DFT results

DFT (r2SCAN) predicts that V_O + H near the interface of a-HfO2 on a-In2O3 (0.0 angstroms inside the HfO2 (amorphous) from interface 1) (remark: one site in one model; the defect moves or rebonds away from this site; a lower structure may be missing; the passivant doesn't stay bonded at the defect; its depth differs with its charge; not checked against measurements) has a binding energy (positive if bound) relative to interstitial H 5.4 Å into the amorphous HfO2 (Fermi level at the VBM of amorphous In2O3) of 0.25 eV, a binding energy (positive if bound) relative to interstitial H 5.4 Å into the amorphous HfO2 (Fermi level at mid-gap of amorphous In2O3) of 0.25 eV and a binding energy (positive if bound) relative to interstitial H 5.4 Å into the amorphous HfO2 (Fermi level at the CBM of amorphous In2O3) of 0.25 eV. RPBE//rev-vdW-DF2 predicts that Rh(EtCp)(cod) adsorbed on Rh(211) precovered with 11.2 H per nm² (1.78 nm² cell, cod: 1,5-cyclooctadiene) (remark: the same calculation in rev-vdW-DF2 missed its lab check on clean surfaces; an adsorbate's ring lies on the surface, and has nearly left its metal; an adsorbed state may be short-lived) has a change in adsorption energy from the clean surface (positive if weaker) of 0.77 eV. r²SCAN with HSE06 band edges gives the point defect C_{In} in ordered In0.25Al0.75P in P-43m, No. 215 (atomically ordered alloy, each species in equilibrium with its pure elemental phase) (remark: not checked against measurements) a formation energy with Fermi level in mid gap of 4.40 eV and a most stable charge with Fermi level in mid gap of 1 e. DFT (r2SCAN) predicts that a Ge dangling bond (backed by three O) with Al in place of the Ge near the interface of GeO2 on Ge(001) (3.6 angstroms inside the GeO2 (amorphous) from interface 2) (remark: one site in one model; a nearby site is lower; a lower state of another sort isn't counted; includes a wider rearrangement of the stack; not checked against measurements) has a passivation reaction energy (negative if exothermic) exchanging atoms with fcc Al and Ge (Fermi level at mid-gap of Ge) of -4.40 eV. r²SCAN+rVV10//rev-vdW-DF2 predicts that AlHCl* → AlH* + Cl* on the Al-terminated D0₂₃ ZrAl3(110) surface (remark: this method puts whole depositions too far uphill) has a reaction energy (each species adsorbed separately) of -0.06 eV. r²SCAN+rVV10 predicts that a loss peak (mostly the antisymmetric C-H stretch of CH3 bonded to C) in the infrared difference spectrum (after less before, reacting groups only, field normal to the surface, 20 cm-1 line width) of the step O-SiH2(NHtBu)* + H2O → O-SiH2(OH)* + tBuNH2 (earlier: SiH2(NHtBu)2 binds at O-H and loses NHtBu as tBuNH2) on amorphous InGaZnO4 surface model (OH coverage = 6.9 nm⁻²) (in-plane cell area of 1.2 nm²) (remark: not checked against measurements; one small patch, and a learned potential made the glass; the product may have lower forms) has an infrared intensity lost (per cell, as that of one line of the same height) of 27 km/mol. r²SCAN+rVV10 gives a metal-ferroelectric-metal stack of (001)-oriented P4mm PbZr0.5Ti0.5O3 and Cr(001) electrodes at zero bias (17 cation planes thick, ending in (Zr,Ti)O2, ordered alloy, bcc Cr strained to fit the film, abrupt single-domain model, at the interface that the polarization points away from) (remark: not checked against measurements) an areal density of contacts from the film's O to the electrode's Cr of 12.6 per nm², a shortest length of contacts from the film's O to the electrode's Cr of 1.88 Å, a mean length of contacts from the film's O to the electrode's Cr of 1.88 Å, an areal density of contacts from the film's Ti to the electrode's Cr of 12.6 per nm², a shortest length of contacts from the film's Ti to the electrode's Cr of 2.92 Å and a mean length of contacts from the film's Ti to the electrode's Cr of 2.92 Å. hybrid DFT (HSE06) predicts that an O vacancy with 2 N in place of 2 O beside it near the interface of amorphous SiO2 on amorphous InGaZnO4 (model 2) (0.5 Å into the amorphous InGaZnO4 from interface 2) (remark: one site in one model; involves a charge at which two N have bonded as N2 or its anion; the defect moves or rebonds away from this site; an unsure charge correction; this method missed its lab check) has a transition level above valence band of amorphous InGaZnO4 (+6/+5) of 1.33 eV. DD-r²SCAN gives the (In_{Si} + Ni_{i}) complex in c-Si (total magnetization (μB): 1 for q = 0, 0 for q = -1, metastable minimum for q = -1) (remark: such values missed their lab check) an emission width at 0 K (electron capture at charge 0) of 0.08 eV and an emission width at 0 K (hole capture at charge -1) of 0.09 eV. r²SCAN+rVV10//rev-vdW-DF2 gives solid C12H28GeN2S2Te (SMILES CN(C)CC(C)(C)[S][Ge]1([Te-])[S]C(C)(C)C[N+]1(C)C) (molecular solid crystallizing in P21/c, primitive cell containing 4 formula units) (remark: the same calculation in rev-vdW-DF2 missed its lab check on differences between like compounds) a static sublimation energy (no vibrations) of 144.9 kJ/mol and a sublimation enthalpy at 298 K (estimated as the static energy minus 2RT) of 140.0 kJ/mol. B3LYP-D4/C-PCM predicts that the second intermediate in the aqueous cleavage of the Si-C bond of SiF3-CH2F (a cluster model of a low-k film, as made or after a plasma) by HF2⁻ (3 further explicit waters, etchant at 1 mol/L, associative path; at this point: adduct) has a Si-C distance (bond to the leaving group) of 1.934 Å. r²SCAN+rVV10 predicts that the reaction Si-Si + NH3 → Si-NH2 + H-Si of one molecule with one Si-Si bond in amorphous SiO_x network with stoichiometry x = 1.75 (represented by Si40O70) (for a typical Si–Si bond of 2.35 Å, with 3 O and 1 Si neighbors on the attacked atom and 3 O and 1 Si on the leaving atom, whose other bonds make angles of 102°, 103° and 132° with this bond) (remark: the glass is a bond-switching model) has a zero-point correction to the energy of the molecule beside the bond before it reacts (relative to the free gas and the empty glass) of 0.08 eV. DD-r²SCAN predicts that Hf on Al's site next to Sr on La's site in rhombohedral LaAlO3 in R-3c (in its lowest form at each charge) (remark: rough, as the host's stress is far from linear; not checked against measurements) has a pressure coefficient of the transition level's height above the valence band (+2/+1) of -8 meV/GPa and a pressure coefficient of the transition level's depth below the conduction band (+2/+1) of -1 meV/GPa. r²SCAN on HSE06 geometries gives interstitial Mo in alpha-Al2O3 in R-3c (charge +1, spin 1/2, about Ci symmetry, nucleus: O with 4 Al at 1.88 to 2.14 Å and 1 Mo at 2.12 Å, 2.12 Å from the atom with the most spin, mean of 2 alike) a quadrupole coupling eQVzz/h of ¹⁷O of 1.63 MHz and a net spin on the atom (in its Voronoi cell) of 0.036 electrons. HSE06+rVV10 on r²SCAN+rVV10 geometries gives single Sc atom on free-standing ML 1T-TiS2 with a top-bottom S vacancy pair at the shortest possible separation (remark: the same calculation in r2SCAN+rVV10 missed its lab check; the empty opening is metastable; at its deepest site the atom has taken the place of one Ti, which it pushed off) a binding energy (at its deepest site, against the free atom, positive if bound) of 5.46 eV and an energy relative to an adatom on the pristine sheet (at its deepest site) of 0.02 eV. ωB97M-V/SMD//B3LYP-D4 gives the aqueous cleavage of the Si-O bond of Si(OH)3-OB(OH)3⁻ (a cluster model of borosilicate glass) by HF2⁻ with NH4⁺ (3 additional explicit water molecules, 1 M preassociated etchant, associative pathway) (remark: this method missed its lab check) a gas-phase electronic part of the Gibbs energy barrier at 25 °C of -82.4 kJ/mol, a continuum solvation part of the Gibbs energy barrier at 25 °C of 51.8 kJ/mol, a zero-point part of the Gibbs energy barrier at 25 °C of 13.7 kJ/mol, a thermal enthalpy part of the Gibbs energy barrier at 25 °C of -7.9 kJ/mol and an entropic (-TΔS) part of the Gibbs energy barrier at 25 °C of 71.4 kJ/mol.